{"formula": "amorphous InGaZnO₄ (a-InGaZnO₄)", "case": "O atom (bonded to 2 In, 1 Ga and 1 Zn; 2.63 Å from the defect) at an O vacancy (charge 0; the missing O was bonded to 2 In and 2 Ga; nearest metals In at 1.6 Å, Ga at 2.0 Å, Ga at 2.4 Å, In at 2.6 Å and Zn at 2.9 Å)", "xc": "HSE06 on r2SCAN geometries", "remark": "such values missed their lab check; a learned potential made the glass; the sign means little, as η is near 1", "¹⁷O QCC (C_Q) [MHz]": -3.74}